Relaxed structures from a DFT study of the etch step (*NH)2(*O)SiF + HF(g) → (*NH)2SiF2 + *OH (HF breaking the Si-O back bond) on amorphous Si2N2O with 1.7 NH2, 3.4 OH and 3.4 NH per nm²

They can include metastable forms, forms that only their symmetry keeps from distorting, and reference structures, such as a clean host or a free molecule. Many lattices were held, and may come from another functional. Learned potentials proposed many of the starting structures, and made any amorphous part.

A slab (2 F, 24 H, 38 N, 17 O and 35 Si atoms), relaxed in r2SCAN+rVV10 with the first 43 atoms held:
116
Lattice="10.922 0 0 0.0679 10.7905 0 0 0 25" pbc="T T F"
H 0.708 9.594 6
H 10.115 7.177 6.79
N 0.896 10.101 6.853
H 7.609 5.787 6.981
H 4.85 7.588 7.139
H 3.106 3.447 7.18
H 0.412 4.178 7.151
H 6.426 8.573 7.28
H 3.903 5.499 7.486
H 7.761 3.693 7.649
O 9.733 1.228 7.785
H 4.053 0.94 7.923
N 7.094 8.241 7.956
Si 10.594 10.637 7.956
N 2.712 3.195 8.079
Si 4.576 6.609 8.206
Si 7.427 6.565 8.23
Si 10.137 7.73 8.165
N 9.49 9.339 8.226
N 7.232 0.273 8.261
Si 1.631 9.395 8.302
H 3.095 9.39 8.338
N 7.762 3.069 8.437
Si 1.142 3.917 8.402
H 6.286 0.528 8.525
Si 8.35 1.501 8.583
N 0.922 7.84 8.628
Si 3.59 1.934 8.909
Si 7.85 9.495 8.861
N 6.018 6.035 9.082
N 8.939 6.819 9.06
N 0.775 10.541 9.269
N 3.588 7.161 9.469
O 0.424 2.97 9.571
N 1.164 5.246 9.554
Si 1.85 6.815 9.665
O 4.874 2.335 9.835
O 2.588 1.441 10.069
Si 8.107 3.356 10.133
N 8.503 1.684 10.305
N 9.365 4.446 10.44
Si 9.002 6.091 10.548
Si 0.161 4.258 10.594
Si 1.455 0.442 10.61
N 7.654 9.662 10.611
Si 6.164 5.467 10.729
N 6.688 3.83 10.954
Si 3.833 7.173 11.186
Si 7.772 0.54 11.261
Si 5.564 2.574 11.287
O 10.337 6.606 11.292
N 2.102 7.254 11.347
O 2.448 10.034 11.269
N 7.524 6.308 11.391
O 4.796 5.89 11.497
N 0.428 1.039 11.888
N 6.272 1.122 11.978
O 4.393 8.367 12.14
Si 1.803 8.779 12.064
N 0.133 9.105 12.077
O 4.577 3.386 12.27
N 0.412 4.02 12.326
Si 7.965 9.207 12.314
N 8.8 10.725 12.539
Si 10.423 7.637 12.556
Si 10.469 10.611 12.694
Si 0.82 2.416 12.874
Si 8.003 6.408 13.036
N 8.823 7.911 12.972
N 2.444 2.236 13.312
Si 5.92 0.169 13.438
N 6.631 9.33 13.399
Si 3.675 3.371 13.585
Si 10.733 5.072 13.715
N 0.363 6.739 13.708
N 2.311 8.672 13.713
Si 3.984 8.972 13.655
N 4.31 10.677 13.727
N 8.978 5.154 13.768
O 3.202 4.817 14.131
O 10.898 2.144 14.274
N 6.859 6.453 14.288
O 10.73 10.467 14.316
Si 3.246 1.122 14.382
O 6.61 0.96 14.723
Si 6.449 8.102 14.692
N 4.397 2.402 14.811
O 6.841 3.684 14.846
Si 1.371 7.682 14.775
Si 7.696 5.077 15.008
N 4.781 8.222 14.955
N 0.618 4.555 15.146
Si 0.339 0.876 15.251
Si 6.016 2.365 15.294
Si 2.228 5.035 15.439
H 4.256 7.478 15.413
N 2.036 0.648 15.476
H 10.795 9.106 15.546
H 0.325 3.683 15.559
N 2.357 6.688 15.781
O 0.517 8.482 15.911
O 7.409 8.475 15.967
H 7.611 9.409 16.078
H 2.31 10.733 16.176
N 8.048 5.294 16.638
O 10.584 0.926 16.695
F 2.765 4.2 16.679
H 2.164 6.912 16.753
H 9.798 1.469 16.92
H 8.41 6.195 16.921
N 6.247 2.27 17.04
H 8.463 4.529 17.159
H 7.601 2.355 17.288
F 8.65 2.507 17.428
H 5.869 1.425 17.457
H 5.829 3.06 17.528
